At the optB88-vdW//r²SCAN+rVV10 level, HfCl4 adsorbed on a full inhibitor layer of aniline (bound by aniline → C6H6N* + ½ H2; 3.4 per nm²) on clean tungsten-terminated WC(0001) (slab cell with a surface area of 0.88 nm²) (remark: not checked against measurements; the layer has a lower form) shows an energy change on adsorption of the intact molecule (negative if bound) of -1.00 eV.
At the optB88-vdW//r²SCAN+rVV10 level, tris(acetylacetonato)ruthenium adsorbed on a full inhibitor layer of aniline (bound by aniline → C6H6N* + ½ H2; 1.9 per nm²), less one molecule per cell, on clean Ru(0001) surface (slab cell with a surface area of 1.57 nm²) (remark: not checked against measurements) shows an energy change on adsorption of the intact molecule (negative if bound) of -2.72 eV.